HSE06 hybrid DFT gives the gold self-interstitial in cubic Sm3Au3Bi4 (I-43d) (remark: 4f levels left out) a (+1/0) donor level above the valence band of 0.77 eV and a (+1/0) donor level below the conduction band of 0.00 eV.